Simulation summary

rev-vdW-DF2 predicts that the reaction Ni(iPr-amd)2* → Ni(CH3CH(CH3)NC(CH2)NCH(CH3)CH3)(iPr-amd)* + H* on Ni/Si-terminated NiSi(111) precovered with 3.9 CH3 per nm² (1.54 nm² cell, iPr-amd: N,N'-diisopropylacetamidinate) (remark: this method missed its lab check on clean surfaces' barriers; the surface itself rearranges; the layer rearranges into a higher form than its reference, and a lower one may exist) has a TS energy vs. gas-phase reactant of 0.40 eV.

r2SCAN with HSE06 band edges predicts that a Re(Y) center in YAl₃N₄ in Cm (atomically ordered alloy, growth limit most favourable to defect formation, rhenium and yttrium chemical potentials of 0 and -2.89 eV, respectively, measured from the elements) (remark: the host itself is unstable; the chemical potentials are unsure; not checked against measurements) has an E_form at the VBM (q = +2) of -3.18 eV, an E_form at the VBM (q = +1) of -1.21 eV, an E_form at the VBM (q = 0) of 1.60 eV, an E_form at the VBM (q = -1) of 5.35 eV, an E_form at the VBM (q = -2) of 8.62 eV and a ΔHf (EF = E_VBM + Eg/2) of 0.53 eV.

binary-encounter-Bethe (BEB) theory on G0W0 levels//ωB97X-D3(BJ) predicts that gaseous PtHMe(cod) (name: (1,5-cyclooctadiene)hydrido(methyl)platinum) (remark: not checked against measurements) has a σ_max (total electron-impact ionization) of 33.4 Å² and an E(σ_max) for electron-impact ionization of 70 eV.

r2SCAN meta-GGA predicts that a Ga atom (with a share of the trapped electrons; neighbours O at 1.90, 1.94 and 1.95 Å; H at 2.07 Å; nearest metal Ga at 2.57 Å; 1.61 Å from the defect) at an O vacancy holding one H (charge -1; as H on metal; the missing O was bonded to 3 Ga; nearest metals Ga at 1.6 Å, Ga at 1.7 Å, Ga at 2.2 Å, Ga at 3.2 Å and Ga at 3.3 Å) in amorphous oxide of Ga and Zn in the atomic ratio 5:1 (remark: a learned potential made the glass; metals trap two of the electrons) has an increase in s-electron count within the atomic sphere relative to the same atom without the defect of 0.09.

rev-vdW-DF2 gives the band of the antisymmetric C-H stretch of CH2 bonded to C and Si (mixed with the antisymmetric C-H stretch of CH2 bonded to two C; one mode per cell) at the reacting site after the step O-H* + O-Si(nPr)Cl2* → (O)2Si(nPr)Cl* + HCl (earlier: Si(nPr)Cl3 binds at O-H and loses Cl as HCl) on amorphous SiO₂ with 4.1 OH/nm² (cell area 1.5 nm²) (remark: such values missed their lab check in r2SCAN+rVV10; one small patch, and a learned potential made the glass; the product may have lower forms) an ω_harm of 2955 1/cm.

CCSD(T)//ωB97X-D3(BJ) gives the gas-phase dissociative electron attachment e⁻ + Ti(GeH3)Cl3 → TiCl3 + GeH3⁻ (remark: not checked against measurements; some of this molecule's thresholds have a large triples correction) a thermochemical onset at 0 K of 0.18 eV.

r2SCAN molecular dynamics gives one impact of a neutral 50 eV Ar atom on Si(100)-(2×1) surface with all dimers doubly occupied by F (one per dimer atom) (at 75° polar incidence onto a 0 K slab, trajectory passing 0.63 Å from F 1.5 Å over the top and 1.83 Å from F 1.5 Å over the top, depths measured from the host's highest atom, positive downward, negative above) (remark: one trajectory, not a mean) a depth of the impinging particle after 25.9 fs of simulation time of -3.70 Å, a depth of the impinging particle after 30.1 fs of simulation time of -3.53 Å, a depth of the impinging particle after 51.1 fs of simulation time of -2.74 Å, a depth of the impinging particle after 60 fs of simulation time of -2.50 Å, a depth of the impinging particle after 72.9 fs of simulation time of -2.84 Å and a depth of the impinging particle after 111.2 fs of simulation time of -4.36 Å.

rev-vdW-DF2 gives Co at the coincidence interface of Ir(111) with two sheets of graphene (one solute atom per 0.83 nm², matched at 13:16 surface cells, rotated by 13.9°, graphene strained by -0.5% and -0.5%) (remark: not checked against measurements; an idealized interface, with no sites tried inside the graphene) an E_seg at the most favorable segregation site, relative to a substitutional site in bulk Ir (negative if bound) of -0.21 eV.